Simulation summary

In3Ga2P5 (space group Imm2) was studied in PBE, where its harmonic average of the effective mass of holes over crystal directions equals 0.145 m0.

Within PBEsol, Ge2Bi2Te5 (space group Cm) (remark: doubtful: the gap is so narrow that the bands may be inverted) is found to have a harmonic average of the effective mass of holes over crystal directions of 0.168 m0.

Within PBE+D3(BJ), Cd3Br5Cl (space group Cm) (remark: doubtful) is found to have a harmonic average of the effective mass of holes over crystal directions of 1.148 m0.

Within r2SCAN+D3(BJ), a nanosheet of ZnSn3O4 (space group Pmm2) (1 monolayer) is found to have a harmonic average of the effective mass of holes over crystal directions of 4.986 m0.

GaAlAg2Te4 (space group I-4) was studied in PBEsol, where its harmonic average of the effective mass of holes over crystal directions equals 0.159 m0, its Voigt–Reuss–Hill shear modulus equals 17.83 GPa, its E_Hill equals 47.76 GPa, its highest phonon frequency at q = 0 for the cell used in the calculation equals 297.8 cm⁻¹, its formation energy referenced to the I-42d phases of AgGaTe2 and AgAlTe2 equals 0.956 meV atom⁻¹ and its Poisson's ratio from the Hill-averaged bulk and shear moduli equals 0.340.

ordered Sr0.25Ca0.75O (space group C2/m) was studied in optB88-vdW, where its harmonic average of the effective mass of holes over crystal directions equals 0.851 m0.

Within PBEsol, ZrBaO3 (space group I4/mcm) (remark: doubtful) is found to have a harmonic average of the effective mass of holes over crystal directions of 1.706 m0.

Within rev-vdW-DF2, a nanosheet of orthorhombic GeS (2L) is found to have a harmonic average of the effective mass of holes over crystal directions of 1.381 m0.

Within PBE, ordered AlP0.6As0.4 (space group R3m) is found to have a harmonic average of the effective mass of holes over crystal directions of 0.306 m0.

Within r2SCAN, SnGeTeSe (space group Cm) is found to have a harmonic average of the effective mass of holes over crystal directions of 0.295 m0 and a formation energy referenced to the Cm phases of SnGeTe2 and SnGeSe2 of 11.76 meV atom⁻¹.

ordered Ge1.5Sn1.5N4 (space group Pm) was studied in r2SCAN (remark: doubtful), where its harmonic average of the effective mass of holes over crystal directions equals 2.439 m0.

A sheet of WMoSe4 (space group Pmmn) (1 layer) was studied in PBE+D3(BJ), where its harmonic average of the effective mass of holes over crystal directions equals 0.540 m0.

Within PBE, InScO3 (space group Pna21) (remark: doubtful) is found to have a harmonic average of the effective mass of holes over crystal directions of 2.108 m0.

AlScIn4N6 (space group Cm) was studied in PBEsol, where its harmonic average of the effective mass of holes over crystal directions equals 0.392 m0.

Within rev-vdW-DF2, GeSb2Se2Te2 (space group R3m) (remark: doubtful: the gap is so narrow that the bands may be inverted) is found to have a harmonic average of the effective mass of holes over crystal directions of 1.027 m0.

TaLuO4 (space group Pc) was studied in PBE, where its harmonic average of the effective mass of holes over crystal directions equals 2.575 m0.

W2S3Te (space group Pmc21) was studied in r2SCAN+D3(BJ), where its harmonic average of the effective mass of holes over crystal directions equals 0.830 m0.

Within rev-vdW-DF2, ZrHf3S5Se3 (space group Pm) is found to have a harmonic average of the effective mass of holes over crystal directions of 0.289 m0.

Within r2SCAN, Co2O3 (space group R-3c) (remark: doubtful) is found to have a harmonic average of the effective mass of holes over crystal directions of 7.371 m0.

Within PBE, Cd2SrBaAs4O14 (space group P1) (remark: doubtful) is found to have a harmonic average of the effective mass of holes over crystal directions of 2.483 m0.

LuYSi2O7 (space group C2) was studied in PBE (remark: doubtful), where its harmonic average of the effective mass of holes over crystal directions equals 2.598 m0.

MgO (space group P42/mnm) was studied in LDA, where its harmonic average of the effective mass of holes over crystal directions equals 1.850 m0.

Within PBEsol+U, Ba2SrPbTi4O12 (space group Cm) (remark: doubtful) is found to have a harmonic average of the effective mass of holes over crystal directions of 1.219 m0 and a formation energy referenced to the Cm phases of BaSrTi2O6 and BaPbTi2O6 of -0.070 meV atom⁻¹.

Within revPBE+D3(BJ), a sheet of delta-GaSe (space group P63mc) (2 layers) is found to have a harmonic average of the effective mass of holes over crystal directions of 2.853 m0.

Zn2GaScIn2O8 (space group Pm) was studied in LDA (remark: doubtful), where its harmonic average of the effective mass of holes over crystal directions equals 2.001 m0.

Within GLLB-SC, a nanosheet of ordered WSe1.5S0.5 (space group Cm) (1 monolayer) is found to have a harmonic average of the effective mass of holes over crystal directions of 0.445 m0.

Within PBEsol, MgCa3LiB3N6 (space group R-3m) is found to have a harmonic average of the effective mass of holes over crystal directions of 0.778 m0, a Voigt–Reuss–Hill shear modulus of 49.47 GPa, an E_Hill of 126.4 GPa, a highest phonon frequency at q = 0 for the cell used in the calculation of 1762 cm⁻¹, a Poisson's ratio from the Hill-averaged bulk and shear moduli of 0.278 and a longitudinal wave velocity of the polycrystalline aggregate of 7.725 km/s.

ordered In0.25Ga0.75Se (space group Cm) was studied in r2SCAN+D3(BJ), where its harmonic average of the effective mass of holes over crystal directions equals 0.283 m0.

Within LDA, a sheet of BiSbTe3 (space group R3m) (3 layers) is found to have a harmonic average of the effective mass of holes over crystal directions of 0.447 m0.

A nanosheet of GaIn3Se3S (space group Cm) (2L) was studied in LDA, where its harmonic average of the effective mass of holes over crystal directions equals 2.284 m0.

Be6TeSe5 (space group Cm) was studied in PBE, where its harmonic average of the effective mass of holes over crystal directions equals 0.358 m0 and its formation energy referenced to the F-43m phases of BeSe and BeTe equals 18.37 meV atom⁻¹.

Within r2SCAN+D3(BJ), a nanosheet of 2H-SnS2 (space group P-3m1) (2L) is found to have a harmonic average of the effective mass of holes over crystal directions of 0.448 m0.